Computed values

compound  space group  functional  V/N [Å3/atom]
TiTaFePt  F-43m, cubic  EAM (force field)  15.2